First-principles data

Q: What does rev-vdW-DF2//r²SCAN+rVV10 give for the reaction O-H* + O-AlH2(NEtMe2)* → (O)2AlH(NEtMe2)* + H2 (later ligand exchange; following O-H* + AlH3(NEtMe2) → O-AlH2(NEtMe2)* + H2; the grafted Al is bonded to one O and one OH of the surface) on hydroxylated α-Al2O3(0001) surface with 15.3 nm⁻² of bridging OH (1.37 nm² cell) (remark: r2SCAN+rVV10 missed its lab check on barriers; the product probably has a lower form)?
A: The reverse barrier from the adsorbed products is 1.00 eV.